| Formula | Space group | System | Theory | Remark | Result | experiment |
|---|---|---|---|---|---|---|
| B2AsSb | R3m | +4.5% biaxial strain in the (11-20) plane | DFT-PBEsol | without LO-TO splitting | ω_max(Γ) 617 cm^-1 | - |
| BaAlSi | No. 187 | - | DFT-r2SCAN | - | phonon-induced electrical resistivity parallel to the basal plane at 300 K 57.87 μΩ cm; c-axis electron-phonon resistivity at 300 K 219.5 μΩ cm; electron-phonon mass enhancement parameter λ 0.762; electronic mean free path ℓ at 300 K 3.055 nm | - |
| HP3-silicon(IV) sulfide | - | - | PBE+D3(BJ) | - | calculated band gap 2.84 eV | - |
| rock-salt SrS | Fm-3m | +4.5% biaxial strain in the (111) plane, other dimensions held | GW (G0W0@PBE) | - | calculated minimum direct energy gap 4.594 eV | unstrained SrS (NaCl type, Fm-3m): smallest direct gap = 4.83 eV (single crystal, 2 K, direct gap at X point) |
| ordered Sc0.5In0.25Ga0.25N | No. 65 | - | DFT-PBEsol | - | lowest zone-center optical phonon frequency (negative if imaginary) 91.93 cm^-1 | - |
| brucite MgH2O2 | - | +2% equibiaxial strain in (0001) | PBE+D3(BJ) | - | strain perpendicular to the (0001) plane -0.735 % | - |
| InAlP2 | P3m1 | - | DFT-PBEsol | - | v_t (polycrystal) 3.157 km/s; Debye temperature (elastic) 369.8 K | - |
| rubidium azide (RbN3) | No. 123 | under an applied pressure of 12 GPa | GW (G0W0@LDA) | - | calculated band gap 6.60 eV | - |